DFT results

compound & space group & case & method & remark & formation energy [eV] \\
\hline
GaAl$_2$N$_3$ & No. 129 & neutral Al-on-Ga antisite defect, 48-atom host supercell, chemical potentials taken from the elemental phases & vdW-DF3-opt2 & doubtful: it includes the strain energy of another functional's geometry & -2.74 \\
KNaHgTe$_2$ & No. 119 & neutral Te-on-Hg antisite defect, 25-atom host supercell, chemical potentials taken from the elemental phases & DFT-LDA & doubtful: it includes the strain energy of another functional's geometry & 0.76 \\
ordered RbSr$_{0.5}$Ca$_{0.5}$As & No. 115 & neutral Sr vacancy defect, 24-atom host supercell, chemical potentials taken from the elemental phases & r²SCAN & - & 4.33 \\
Mg$_2$Pd$_5$Au$_5$ & No. 12 & neutral Mg-on-Pd antisite defect (next to 6 Au, 2 Mg and 4 Pd), 36-atom host supercell, chemical potentials taken from the elemental phases & r²SCAN & doubtful & -1.06 \\
ordered Sn$_{0.1875}$Si$_{0.8125}$ & No. 8 & neutral Sn-on-Si antisite defect (site 3 of 13), 48-atom supercell, Sn-rich conditions & DFT-LDA & doubtful: it includes the strain energy of another functional's geometry & 0.00 \\
B2PAs & Cm & neutral As-on-P antisite, under +1.2% of biaxial strain in the (10-10) plane ({211} on the underlying cubic axes), 36-atom cell, from the pure elements & r²SCAN & doubtful: it includes the strain energy of another functional's geometry & 0.67 \\
Si$_7$C$_5$Ge$_2$ & No. 44 & neutral Si self-interstitial, 28-atom host supercell, chemical potentials taken from the elemental phases & MACE-MPA-0 (machine-learned potential) & - & 2.63 \\
Zn2Ga3Al6 & R-3m & neutral Ga-on-Zn antisite, 44-atom cell, from the pure elements & PET-OMAD-S (machine-learned potential) & - & -0.01 \\
HfSbTe & C2/m & neutral Sb vacancy, 30-atom cell, from the pure elements & r²SCAN & - & 1.27 \\
BaZrWN4 & P21/m & neutral W-on-Zr antisite, 28-atom cell, from the pure elements & SevenNet-l3i5 (machine-learned potential) & - & 3.61 \\
Pt$_2$Ni$_2$Cu$_2$Al$_9$ & No. 164 & neutral Ni vacancy defect, 45-atom host supercell, chemical potentials taken from the elemental phases & rev-vdW-DF2 & doubtful: it includes the strain energy of another functional's geometry & 2.14 \\
InB$_4$PSb$_4$ & No. 82 & neutral Sb vacancy defect, 30-atom host supercell, chemical potentials taken from the elemental phases & N12 & doubtful: it includes the strain energy of another functional's geometry & 1.76 \\